## ZrPtZn (Cmcm)
DFT (r2SCAN) results
ρλ along the worst axis: 15.2 ×10⁻¹⁶ Ω m²

## triclinic Ag3Zn2Al2 (P-1)
DFT (r2SCAN) results
ρλ along the worst axis: 13.6 ×10⁻¹⁶ Ω m²

## monoclinic ScZr2Zn (Cm)
DFT (r2SCAN) results
ρλ along the worst axis: 26.0 ×10⁻¹⁶ Ω m²

## LaCrRuP2 (I-4m2)
DFT (r2SCAN) results
ρλ along the worst axis: 51.8 ×10⁻¹⁶ Ω m²

## tetragonal BaRu2Ga2C (P4/mmm)
DFT (r2SCAN) results
ρλ along the worst axis: 26.2 ×10⁻¹⁶ Ω m²

## rhombohedral La3YIr8 (R3m)
DFT (r2SCAN) results
ρλ along the worst axis: 32.5 ×10⁻¹⁶ Ω m²

## monoclinic NiInS2 (Cc)
DFT (r2SCAN) results
ρλ along the worst axis: 210 ×10⁻¹⁶ Ω m²
current spin polarisation P: -64 %

## monoclinic Ba4IrAuBr2 (P2/m)
r2SCAN+rVV10 results
ρλ along the worst axis: 84.1 ×10⁻¹⁶ Ω m²

## Hf5MoN6 (C2/m)
DFT (r2SCAN) results
ρλ along the worst axis: 16.1 ×10⁻¹⁶ Ω m²

## Ca2MgPt4Si3 (P-4m2)
DFT (r2SCAN) results
ρλ along the worst axis: 29.3 ×10⁻¹⁶ Ω m²

## LaFeGe2 (Cmmm)
DFT (r2SCAN) results
ρλ along the worst axis: 45.3 ×10⁻¹⁶ Ω m²

## orthorhombic Sr4Al3Si (Pmm2)
DFT (r2SCAN) results
ρλ along the worst axis: 59.7 ×10⁻¹⁶ Ω m²
current spin polarisation P: -10 %